* monoclinic HfO2 in P21/c, Ag on Hf's site, net spin 0 μB at charge +1 and 1 μB at charge 0: HSE06 hybrid DFT (remark: one charge is never the lowest (negative U); the carrier changes its orbital on the way; one vibration describes it poorly; the host also self-traps holes; from an extrapolated curve; such barriers missed their lab check, and real ones can be far lower) classical capture barrier from the configuration-coordinate curves (hole capture at charge 0) 0.38 eV
* β-Ga2O3 in C2/m, W on Ga's site, on the Ga site with 6 O neighbours at a mean 2.00 Å, net spin 2 μB at charge +1 and 3 μB at charge 0: DD-r2SCAN (remark: the carrier changes its orbital on the way; such barriers missed their lab check, and real ones can be far lower) classical capture barrier from the configuration-coordinate curves (electron capture at charge +1) 0.00 eV, Marcus capture barrier (electron capture at charge +1) 0.00 eV
* beta-Si3N4 in P63/m, interstitial Ir, net spin 2 μB at charge +1 and 1 μB at charge 0: DD-r2SCAN (remark: from an extrapolated curve; such barriers missed their lab check, and real ones can be far lower) classical capture barrier from the configuration-coordinate curves (hole capture at charge 0) 1.32 eV
* alpha-quartz SiO2 in P3221, C on O's site next to interstitial H, net spin 0 μB at charge +1 and 1 μB at charge 0: DD-r2SCAN (remark: such barriers missed their lab check, and real ones can be far lower) classical capture barrier from the configuration-coordinate curves (hole capture at charge 0) 0.87 eV, Marcus capture barrier (hole capture at charge 0) 0.72 eV
* α-alumina, Os replacing Al (OsAl), spin-polarized, total moment 1 μB at charge state -2 and 0 μB at charge state -3: DD-r2SCAN (remark: one charge is never the lowest (negative U); a lower electronic state was found; the carrier changes its orbital on the way; one vibration describes it poorly; such barriers missed their lab check, and real ones can be far lower) classical capture barrier from the configuration-coordinate curves (electron capture at charge -2) 0.57 eV, Marcus capture barrier (electron capture at charge -2) 0.15 eV, Marcus capture barrier (hole capture at charge -3) 2.40 eV
* gallium nitride (GaN), Au at an interstitial site (Au<sub>i</sub>), spin-polarized, total moment 0 μB at charge state +1 and 1 μB at charge state 0, not the lowest-energy structure but a metastable one at charge state +1: HSE06 hybrid DFT (remark: one vibration describes it poorly; such barriers missed their lab check, and real ones can be far lower) classical capture barrier from the configuration-coordinate curves (electron capture at charge +1) 0.16 eV
* 4H-SiC in P63mc, S on Si's site, on the quasi-cubic site of Si, net spin 1 μB at charge -1 and 0 μB at charge -2: HSE06 hybrid DFT (remark: such barriers missed their lab check, and real ones can be far lower) classical capture barrier from the configuration-coordinate curves (electron capture at charge -1) 0.07 eV, Marcus capture barrier (electron capture at charge -1) 0.07 eV
* IGZO (InGaZnO<sub>4</sub>) in P2/m, #10, N replacing O (NO), cation-ordered model, O sublattice site surrounded by 2 Ga + 2 Zn at 1.99 Å on average, spin moment 2 μB at charge +1 and 1 μB at charge 0, higher-energy local minimum at charge 0: HSE06 hybrid DFT (remark: one charge is never the lowest (negative U); from an extrapolated curve; such barriers missed their lab check, and real ones can be far lower) classical capture barrier from the configuration-coordinate curves (hole capture at charge 0) 0.00 eV
* aluminum nitride (AlN), N vacancy (VN), spin-polarized, total moment 1 μB at charge state 0 and 0 μB at charge state -1: DD-r2SCAN (remark: the spin is unsure; a lower electronic state was found; such barriers missed their lab check, and real ones can be far lower) classical capture barrier from the configuration-coordinate curves (electron capture at charge 0) 0.03 eV, Marcus capture barrier (electron capture at charge 0) 0.03 eV
* silicon (Si), Sb substitutional paired with Cl at an interstitial site (Sb<sub>Si</sub>–Cl<sub>i</sub>), spin-polarized, total moment 0 μB at charge state +2 and 1 μB at charge state +1: DD-r2SCAN (remark: one charge is never the lowest (negative U); the pair isn't bound at some charges; from an extrapolated curve; such barriers missed their lab check, and real ones can be far lower) classical capture barrier from the configuration-coordinate curves (hole capture at charge +1) 0.08 eV